DFT results

According to DFT (r2SCAN), W5Si3 (I4/mcm) has an electron occupation of the 5d subshell per tungsten atom of 5.2, a centroid of the occupied W 5d PDOS (E$_{F}$ = 0) of -3.52 eV, an electron occupation of the 3p subshell per silicon atom of 2.8 and a centroid of the occupied Si 3p PDOS (E$_{F}$ = 0) of -5.19 eV.

According to r2SCAN+rVV10, rhombohedral K$_{2}$CuU$_{3}$S$_{8}$ (R3m) has a total spin moment (SOC included) of 4.68 μB per formula unit.